Co (space group Fm-3m), complex of off-centre F_Co with one O interstitial, 108-atom host supercell / r2SCAN / F-O distance (in the most stable configuration found) 2.43 Å